Simulation summary

Within TM, cubic ZnPb₃Si₂ (Pn-3m) (remark: doubtful: the cell and its end members may not have kept one structure) is found to have a mixing energy relative to Zn₂Si and Pb₂Si in the Fm-3m structure of 154.3 meV/atom.